Computed values

[HSE06 on r2SCAN geometries] a-InGaZnO (In:Ga:Zn = 4:1:1), O atom (bonded to 3 In and 1 Zn; 3.68 Å from the defect) at an O vacancy holding one H (charge +1; as H on metal; the missing O was bonded to 2 In, 1 Ga and 1 Zn; nearest metals Ga at 2.0 Å, Zn at 2.2 Å, In at 2.4 Å, In at 2.6 Å and In at 2.8 Å) (remark: such values missed their lab check; a learned potential made the glass): ¹⁷O QCC (C_Q) = 1.29 MHz
[HISS] alpha-aluminum(III) oxide, point defect V_O, net magnetization 0 μB (q = 0), 1 μB (q = -1) (remark: one charge is never the lowest (negative U)): configuration coordinate displacement ΔQ for the 0/-1 transition = 3.27 amu^½ Å, ΔR_max between charge states 0 and -1 = 0.49 Å
[DFT-LDA] polar orthorhombic (Pca21) ZrO2 with La on 6.25% of the cation sites and compensating vacancies on 1.56% of the O sites, (111) film at +1% biaxial strain, one quasi-random Zr30La2O63 cell, single domain, axis 1 the long one and 3 along the polarization as counted from fluorite (remark: not checked against measurements): clamped-film piezoelectric coefficient d33,f along the film normal = -1.33 pm/V
[a mean-field microkinetic model on RPBE//rev-vdW-DF2 (worse than guessing on published processes)] thermal ALD of Rh on the Rh(111) surface from alternating pulses of [RhCl(PF3)2]2 and HCOOH, doses: 10 Pa for 2 s then 100 Pa for 10 s, with 5 s purges (remark: this model missed its lab check; unlimited, CVD-like growth from an endless supply of gas): net Rh gain per ALD cycle at a substrate temperature of 300 °C = 0.78 atoms/nm², net Rh gain per ALD cycle at a substrate temperature of 400 °C = 12 atoms/nm²
[PBEsol on HSE06 geometries] α-quartz silicon(IV) oxide, point defect N_O, charge 0, spin 1/2, about C1 symmetry, nucleus: O with 2 Si at 1.61 to 1.62 Å, 2.67 Å from the atom with the most spin: ¹⁷O Fermi contact term = -0.82 MHz, A_dip(¹⁷O) (A∥ = A_iso + 2A_dip) = -5.37 MHz, eQV_zz/h at the ¹⁷O nucleus = -4.82 MHz, atomic spin population (Voronoi partitioning) = 0.030 electrons
[transition-state theory on rev-vdW-DF2//r2SCAN+rVV10 (no better than guessing on published processes)] clean ruthenium (0001) versus OH-terminated amorphous SiO2 (4.1 OH/nm²), initial uptake of tetrakis(dimethylamido)titanium after the inhibitor acetic acid (100 Pa; a full layer wherever it stays), 10 Pa precursor partial pressure (remark: this method missed its lab check on sticking probabilities; first steps on ideal surfaces, not a film's selectivity; one patch of a glass that a learned potential made; the limits are for a further step that takes 1 s or no time; the slab has a lower form; this approach missed its lab check on selectivity; uptake on Ru(0001) is rough; uptake on SiO2 is rough): lower limit of the common logarithm of the Ru(0001)-to-SiO2 uptake-rate ratio at 150 °C = -41.2, log10(uptake rate on Ru(0001) / uptake rate on SiO2) at 150 °C, upper limit = -39.9
[B2GP-PLYP-D3(BJ)//ωB97X-D3(BJ)] gas-phase dissociative ionization e⁻ + RhMeCl2 → RhCl2⁺ + CH3 + 2 e⁻ (remark: not checked against measurements; a ground state's spin is unsure): 0 K thermochemical limit for the reaction = 11.93 eV
[ωB97M-V/SMD//B3LYP-D4 with 12 explicit outer waters] the aqueous equilibrium [MoO2(O2)(OH)]⁻ + H2O2 ⇌ [MoO(O2)2(OH)(H2O)]⁻, ligand, in any protonation state: peroxide (remark: not checked against measurements, and ωB97M-V/SMD's mean absolute error on binding constants is 1.8 log units): log K_eq at 25 °C = 5.3, standard Gibbs free energy change for the reaction at 25 °C = -30.1 kJ/mol